First-principles data

| Crystal | Space group | Method | Result |
|---|---|---|---|
| Cd2TiO4 | Fd-3m | r2SCAN | bulk modulus B0 156 GPa |
| Rh2ZnB(130) surface | Cmcm | r2SCAN | WF 5.05 eV |